Simulation summary

bare Ru(0001), surface Ru atom (bonded to H and 9 Ru; level with the adsorbate-free surface's top heavy atom) beside the adsorbed product of the step SiMe3(NMe2) → SiMe3* + NMe2*, coverage 0.99 per nm² / r²SCAN on r²SCAN+rVV10 geometries (remark: the product may have lower forms) / Bader charge of Ru (ground state): 0.00 e / Bader charge of Ru (with the core hole, counting its charge): -0.27 e